Computed values

r2SCAN gives GeTe (R3m, #160) (polar rhombohedral structure, shear on the (112̄0) plane along [1̄101], other stress components relaxed) a d(Ge–Te) of the most stretched bond at shear strain γ = 0% of 3.297 Å, a d(Ge–Te) of the most stretched bond at shear strain γ = 1.4% of 3.343 Å, a d(Ge–Te) of the most stretched bond at shear strain γ = 3.5% of 3.421 Å and a d(Ge–Te) of the most stretched bond at shear strain γ = 5.2% of 3.488 Å.